Computed values

- clean (010) face of orthorhombic NiSi (Pnma, shortest axis b), surface Ni atom (bonded to 4 Si, and to F of the adsorbate; 0.1 Å above the adsorbate-free surface's top heavy atom) beside intact adsorbed SF4, surface concentration Γ = 0.89 nm⁻²: r2SCAN+rVV10 (remark: the thin slab distorts; the surface is metastable, as it has a lower form; at best metastable, as a reacted form is lower) shortest Ni–Si bond length 2.22 angstrom, longest Ni–Si bond 2.36 angstrom, Ni–F bond length to the adsorbate 2.05 angstrom